Simulation summary

Mg2Y2Cu (Ibam)
functional: HSE06
computed Eg: 0.00 eV

La2PbI2 (P-3m1)
functional: optB86b-vdW
remark: doubtful: the gap is so narrow that the bands may be crossed or inverted
computed Eg: 0.14 eV